Simulation summary

## TaNbCl8 (C2)
r2SCAN results
remark: doubtful: it includes the strain energy of another functional's geometry
E_mix (ref. NbCl4 and TaCl4, both C2/m): -2.871 meV/atom